Simulation summary

magnesium telluride (space group R-3) by r²SCAN+rVV10 => shear modulus 8 GPa, Young's modulus 22 GPa
NaBa2Sr2SiS4 (space group P-42m) by r²SCAN => density 3.53 g/cm³, energy above competing phases 57 meV/atom, cohesive energy 4.44 eV/atom